First-principles data

Within AM05, silica [C2/c, no. 15] (biaxially strained by +1.6% in the (010) plane, cell otherwise fixed) is found to have a calculated band gap of 5.6 eV. When unstrained SiO2 (amorphous, fused silica) is measured, the band gap is 9.0 eV (298 K). Within DFT-PBEsol, CrCuSr2O4 [P4/mmm, no. 123] (remark: not the ground state) is found to have a calculated band gap of 0.0 eV. Within DFT-r2SCAN, zinc-blende CdTe [F-43m] (+0.8% uniaxial strain along [001]) is found to have a calculated band gap of 1.1 eV. As measured, unstrained CdTe (zinc blende, F-43m) has a band gap of 1.47 eV (298 K). Within DFT-r2SCAN, Cr3Hf2ZrN6 [Amm2] (+4.5% shear strain between [010] and [100]) is found to have a calculated band gap of 0.0 eV. rorisite (CaFCl) (biaxially strained by +1.2% in the (100) plane) was studied in DFT-r2SCAN, where its calculated band gap equals 6.3 eV. Within HSE06@PBE, PbGeO2 [Cm, no. 8] is found to have a calculated band gap of 2.3 eV. ordered Cd0.5Zn0.5S [P3m1, no. 156] was studied in HSE06@PBE, where its calculated band gap equals 2.3 eV. ordered In0.5Al0.5P0.5Sb0.5 [P-4m2, no. 115] (ε_[100] = -1%, uniaxial) was studied in DFT-PBEsol (remark: doubtful: the gap is so narrow that the bands may be crossed or inverted), where its calculated band gap equals 0.1 eV. ZnMg5S6 [C2/m, no. 12] (ε_[100] = +2%, uniaxial) was studied in DFT-r2SCAN, where its calculated band gap equals 2.3 eV. Within HSE06@PBE, Al2YLaO6 [I-42m, no. 121] (ε_[001] = +1%, uniaxial) is found to have a calculated band gap of 5.4 eV. ordered Ga0.5Al0.5N [Pmn2_1, no. 31] was studied in HSE03, where its calculated band gap equals 3.6 eV. Within DFT-HSE06, Cd3BeS2Se2 [P3m1] is found to have a calculated band gap of 2.0 eV.